{"compound": "Au2PdV2", "space_group": "C2/m", "system": "spin-unpolarized", "method": "DFT (r2SCAN)", "formation energy [eV/atom]": 0.0}